Computed values

We ran SOGGA11 on a neutral Ga monovacancy (VGa) (next to 7 Rh and 1 Ru) in trigonal RuRh<sub>2</sub>Ga<sub>3</sub> (No. 164) (cell size N<sub>atoms</sub> = 36) (remark: doubtful) and found that its density of states N(E) averaged over approximately E<sub>F</sub> ± 0.4 eV is 0.349 states/eV per atom.
When tetragonal Y<sub>4</sub>Ir<sub>3</sub>Au (No. 123) is calculated with BEEF-vdW, the density of states N(E) averaged over approximately E<sub>F</sub> ± 0.4 eV is 0.530 states/eV per atom.
We ran r2SCAN+SOC on a substitutional Cd impurity at the Ta site (CdTa) (site 1 of 2) in 6R-tantalum(IV) selenide (No. 160) (1 of 8 replaced) (remark: doubtful: the cells may differ in a second way, such as a distortion that only some of them made, so their differences needn't come from the stated change) and found that its density of states N(E) averaged over approximately E<sub>F</sub> ± 0.4 eV is 0.435 states/eV per atom.
When Mg substituting for Sn in Ru4Zn2SnGe (P4/mmm) (1 in 4) is calculated with DFT-PBEsol, the density of states N(E) averaged over approximately E<sub>F</sub> ± 0.4 eV is 0.965 states/eV per atom.
We ran r2SCAN+SOC on a neutral Sb monovacancy (VSb) in hexagonal Zr<sub>5</sub>RuSb<sub>3</sub> (No. 193) (cell size N<sub>atoms</sub> = 36) and found that its density of states N(E) averaged over approximately E<sub>F</sub> ± 0.4 eV is 0.727 states/eV per atom.
We ran hybrid DFT (HSE06) on a substitutional Sb impurity at the Sn site (SbSn) in tetragonal SrMg<sub>6</sub>Sn<sub>2</sub> (No. 123) (1 of 8 replaced) (remark: doubtful) and found that its density of states N(E) averaged over approximately E<sub>F</sub> ± 0.4 eV is 0.316 states/eV per atom.
When a neutral Ba monovacancy (VBa) in hexagonal BaPdGa (No. 194) (cell size N<sub>atoms</sub> = 24) is calculated with r2SCAN-L, the density of states N(E) averaged over approximately E<sub>F</sub> ± 0.4 eV is 0.760 states/eV per atom.
When Sc substituting for Fe in hcp Fe (P63/mmc) (1 in 36) is calculated with OFR2, the density of states N(E) averaged over approximately E<sub>F</sub> ± 0.4 eV is 1.100 states/eV per atom, the near-E<sub>F</sub> spin polarization is -65.69 %, the total spin magnetic moment of the cell is 91.67 Bohr magnetons and the highest spin magnetic moment among all atomic sites is 2.713 Bohr magnetons.